Computed values

Crystal  Symmetry  System  Method  Long-time d-shell moment in the paramagnet (maximum over sites) [μ_B]  Largest instantaneous d-shell magnetic moment [μ_B]  Quasiparticle mass renormalisation
Nb3W5  Im-3m  -3.6% biaxial strain in the (001) plane  PBEsol+DMFT  0.045  1.697  1.024